Calculated properties

When the reaction Mo(N(CH3)2)4(g) + 7/4 CH3OH(g) → Mo(s) + HN(CH3)2(g) + 7/4 CO(g) + 3/2 N2(g) + 6 CH4(g) is calculated with RPBE//rev-vdW-DF2 (remark: this method missed its lab check, putting depositions too far uphill), the ΔE_el for the reaction is -3.82 eV, the reaction Gibbs energy at 200 °C with all gaseous species at partial pressures of 1 bar is -9.41 eV, the reaction Gibbs energy at 300 °C with all gaseous species at partial pressures of 1 bar is -10.44 eV and the reaction Gibbs energy at 400 °C with all gaseous species at partial pressures of 1 bar is -11.47 eV. We ran rev-vdW-DF2 on the reaction Ru(C6H6)(tmm)(g) + 2 N2H4(g) → Ru(s) + C6H6(g) + 4 HCN(g) + 5 H2(g) (tmm: trimethylenemethane) (remark: this method missed its lab check, putting depositions too far uphill) and found that its ΔE_el for the reaction is 3.16 eV, its reaction Gibbs energy at 200 °C with all gaseous species at partial pressures of 1 bar is -2.83 eV, its reaction Gibbs energy at 300 °C with all gaseous species at partial pressures of 1 bar is -3.80 eV and its reaction Gibbs energy at 400 °C with all gaseous species at partial pressures of 1 bar is -4.79 eV.